Calculations on ordered Ca<sub>3</sub>Sn<sub>0.5</sub>Si<sub>0.5</sub>O (P4/mmm, tetragonal) (P4/mmm-type order, 67% pairs of dissimilar atoms) with HSE06 yield a ΔE vs. Fm-3m order of -2.544 meV/atom. With PET-MAD-S 1.6 (machine-learned potential), we obtain for Rb<sub>2</sub>CaHgF<sub>6</sub> (Fm-3m, cubic) a B<sub>0</sub> of 56 GPa. Calculations on ordered Mg<sub>0.5</sub>Zn<sub>0.5</sub>Pb<sub>2</sub>SnSe<sub>2</sub>S<sub>2</sub> (Pm, monoclinic) (at p = 4 GPa) with PBEsol yield a lattice parameter a of 7.016 angstrom, a b-axis lattice constant of 3.974 angstrom, a lattice parameter c of 13.33 angstrom, a mass density of 7.280 g/cm³, an average nearest-neighbor distance ⟨d<sub>NN</sub>⟩ of 2.705 angstrom and a shortest Se–X distance (X in the first shell) of 2.722 angstrom. Calculations on La4PTe3 (R-3m) with LDA (remark: doubtful: it includes the strain energy of another functional's geometry) yield a total energy with respect to the Cmmm structure of -0.50 meV/atom. Calculations on ordered In<sub>0.25</sub>Ga<sub>0.75</sub>Sb<sub>0.5</sub>As<sub>0.5</sub> (R3m, rhombohedral) (at p = 8 GPa) with LDA yield a calculated band gap E<sub>g</sub> of 0.0 eV. Calculations on C<sub>8</sub>H<sub>12</sub>S<sub>4</sub> (P-1, triclinic) (at p = 0.5 GPa) with LDA yield an effective mass of electrons of 2.44 m0. Calculations on ordered LaSe<sub>0.8</sub>S<sub>0.2</sub> (I4/mmm, tetragonal) with PBEsol yield a D(E) averaged from about 0.2 eV below to about 0.2 eV above E<sub>F</sub> of 0.617 states/eV per atom. With PET-OMat-S (machine-learned potential), we obtain for Mn<sub>2</sub>FePtNi<sub>8</sub> (Cm, monoclinic) (+1.6% biaxial strain parallel to (100), zero out-of-plane strain) an E<sub>strained</sub> − E<sub>unstrained</sub> of 7.850 meV/atom and an average in-plane stress (tensile positive) of 6.437 GPa. Calculations on WPt<sub>4</sub> (I4/m, tetragonal) with LDA yield a D(E) averaged from about 0.2 eV below to about 0.2 eV above E<sub>F</sub> of 0.872 states/eV per atom. With BEEF-vdW, we obtain for NaAc<sub>2</sub>FeO<sub>6</sub> (Fm-3m, cubic) (remark: not the ground state) an effective mass of electrons of 1.31 m0. Calculations on Ta5Cr2 (R-3m) (+0.75% biaxial strain in the (0001) plane) with WC yield a D(E) averaged from about 0.2 eV below to about 0.2 eV above E<sub>F</sub> of 1.057 states/eV per atom. Calculations on RhSnTe (P2<sub>1</sub>/c, monoclinic) with HSE06 yield a calculated band gap E<sub>g</sub> of 0.6 eV.